Simulation summary

Pt2Te3 (space group R-3m), r2SCAN structure; r2SCAN+SOC + Boltzmann transport with a constant mean free path (remark: not checked against measurements; without dispersion, so weakly bound layers or chains may lie too far apart); orbital magnetoresistance with the field perpendicular to the current (three-axis average, field × mean free path = 100 T nm): 2.0 %; orbital magnetoresistance with the field perpendicular to the current (three-axis average, field × mean free path = 1000 T nm): 73 %; longitudinal Lorentz-force magnetoresistance Δρ/ρ0 (three-axis mean, B × mean free path = 100 T nm): 2.7 %; longitudinal Lorentz-force magnetoresistance Δρ/ρ0 (three-axis mean, B × mean free path = 1000 T nm): 78 %
AlHfAu2 (space group Fm-3m), r2SCAN structure; r2SCAN + Boltzmann transport with a constant mean free path (remark: not checked against measurements; the lattice has imaginary phonons at 295 K in one or more functionals); orbital magnetoresistance with the field perpendicular to the current (three-axis average, field × mean free path = 100 T nm): 0.48 %; orbital magnetoresistance with the field perpendicular to the current (three-axis average, field × mean free path = 1000 T nm): 7.4 %; longitudinal Lorentz-force magnetoresistance Δρ/ρ0 (three-axis mean, B × mean free path = 100 T nm): 0.31 %; longitudinal Lorentz-force magnetoresistance Δρ/ρ0 (three-axis mean, B × mean free path = 1000 T nm): 5.9 %